DFT results

At the SCAN+rVV10 level, gallium phosphide (001) in P4$_{2}$/mnm, tetragonal (3.8 Å slab) shows an IP of 6.1 eV. In the lab, GaP (F-43m) shows an ionisation energy of 6 eV (approximate).

According to DFT (LDA), the (010) surface of Al3BNP3 in Cm (8.7 Å film) has an IP of 5.4 eV.

According to HSE06+D3(BJ), a two-dimensional (2D) nanosheet of O3-cobalt dioxide (4 ML) has an IP of 9.4 eV.

At the DFT-HSE06 level, the (11-20) surface of NaMgCuF6 in P312 (5.1 Å film) (remark: doubtful: the run may have ended in a false, metastable or unconverged electronic or spin state) shows an IP of 9.6 eV.

According to HISS, the (010) surface of MgZnS2 in Pnma (3.7 Å film) (remark: doubtful: the cells may differ in a second way, such as a distortion that only some of them made, so their differences needn't come from the stated change) has an IP of 7.6 eV.

At the DFT-PBEsol level, AlInTe$_{3}$ (010) in Cc, monoclinic (12.9 Å slab) shows an IP of 5.0 eV.

At the DFT-r2SCAN level, a sheet of AlAsSiS (remark: doubtful) shows an IP of 6.0 eV.

At the rVV10 level, a two-dimensional (2D) nanosheet of TiHf$_{3}$S$_{4}$Se$_{4}$ in Cm, monoclinic (1-layer slab) shows an IP of 5.8 eV.

According to vdW-DF-cx, a two-dimensional (2D) nanosheet of CoAuF$_{6}$ has an IP of 7.9 eV.

At the DFT-r2SCAN level, CuAuBa$_{2}$As$_{2}$ (11$\bar{2}$0) in P$\bar{6}$m2, hexagonal (11.0 Å slab) shows an IP of 3.3 eV.

According to HSE03, a two-dimensional (2D) nanosheet of AlGaSe$_{3}$ has an IP of 6.8 eV.

At the SG4 level, B$_{5}$P$_{2}$AsSb$_{2}$ (100) in C2, monoclinic (15.3 Å slab) shows an IP of 4.8 eV.